Calculated properties

r2SCAN with HSE06 band edges run on YTe on β-Ga2O3(100) (remark: this method failed its lab check) finished: n-type Schottky barrier = -0.01 eV, p-type Schottky barrier = 4.19 eV
r2SCAN with HSE06 band edges run on Au on Si(111) finished: n-type Schottky barrier = 0.80 eV, p-type Schottky barrier = 0.32 eV [experiment: Au on Si: Schottky barrier for electrons 0.81 eV (300 K, n-type), Schottky barrier for holes 0.34 eV (p-type, measured by cooling to 210 K)]
r2SCAN+rVV10 with HSE06 band edges run on tetragonal praseodymium oxytelluride (101) with an orthorhombic platinum monogermanide (001) overlayer (remark: this method failed a lab check: a barrier's change between two metals on one substrate; 4f levels left out) finished: n-type Schottky barrier = 1.62 eV, p-type Schottky barrier = 0.63 eV
r2SCAN with HSE06 band edges run on Ca on InP(110) (remark: this method failed a lab check: a barrier's change between two contacts on one III–V crystal; this method failed a lab check: a barrier's change between two nitrides or other such compounds on Si or Ge) finished: n-type Schottky barrier = 0.27 eV, p-type Schottky barrier = 1.07 eV